Simulation summary

[ωB97M-V//ωB97X-D3(BJ)] gaseous Zn(SH), name: (sulfanyl)zinc: cation relaxation energy (E_relaxed − E_neutral geometry) = -0.07 eV, E(anion//anion) − E(anion//neutral) = -0.17 eV
[ωB97M-V//ωB97X-D3(BJ)] gaseous TiCl2(NEt2), name: dichloro(diethylamido)titanium: ΔE for cation relaxation from the neutral equilibrium structure to a rearranged structure = -0.40 eV, E(anion//anion) − E(anion//neutral) = -0.49 eV
[ωB97M-V//ωB97X-D3(BJ)] gaseous SnClBr2, name: dibromochlorotin: cation relaxation energy (E_relaxed − E_neutral geometry) = -0.92 eV, E(anion//anion) − E(anion//neutral) = -0.73 eV
[ωB97M-V//ωB97X-D3(BJ)] gaseous Ru(MeCp)2, name: bis(methylcyclopentadienyl)ruthenium: cation relaxation energy (E_relaxed − E_neutral geometry) = -0.22 eV